Calculated properties

[HSE06] B in place of Si at the interface of TiC(111) on 4H-SiC(0001), 3.05×10¹⁴ per cm² (remark: the cell has a built-in field; a lone dopant may differ; an idealized interface; the same calculation in r2SCAN failed its lab check on Si and Ge): electron Schottky barrier height = 1.10 eV, φB,p = 2.04 eV
[r²SCAN+rVV10 with HSE06 band edges] ZrSi2 (021)/BiFeO3 (11-20) interface (remark: this method failed a lab check: a barrier's change between two metals on one substrate): Schottky barrier height for electrons = 0.87 eV, Schottky barrier height for holes = 2.51 eV